Simulation summary

Crystal, Space group, Case, Theory, Remark, Result
Zr3Se2, #139, -, HISS, -, density of states within about 0.4 eV of the Fermi level 0.267 states/eV per atom
Ti2NbAl3, #65, -, DFT-r2SCAN, -, density of states within about 0.4 eV of the Fermi level 0.631 states/eV per atom
Ca2ZrPd9, #123, "neutral palladium self-interstitial (Pd_i), 24-site supercell", r²SCAN+SOC, -, density of states within about 0.4 eV of the Fermi level 0.570 states/eV per atom
FeCo3Ni3, #176, "neutral nickel antisite on the cobalt site (Ni_Co), 28-site supercell", DFT-HSE06, "doubtful: the cells may be in different spin or electronic states, so their differences needn't come from the stated change", density of states within about 0.4 eV of the Fermi level 0.298 states/eV per atom; spin polarisation near the Fermi level -28.66 %; net spin moment of the cell 41.74 μB; largest spin moment on one atom 3.303 μB
TiPtS4, #109, -, DFT-HSE06, -, density of states within about 0.4 eV of the Fermi level 0.150 states/eV per atom
Co2CuSi2, #127, -, vdW-DF3-opt1, -, density of states within about 0.4 eV of the Fermi level 0.334 states/eV per atom
Sr2Mg6Sn3, P31m, -, DFT-HSE06, -, density of states within about 0.4 eV of the Fermi level 0.269 states/eV per atom
Ta4MoSi3C8, #156, "nitrogen substitutional on carbon (N_C) (site 4 of 8), substitution level 1/24", DFT-r2SCAN, -, density of states within about 0.4 eV of the Fermi level 0.414 states/eV per atom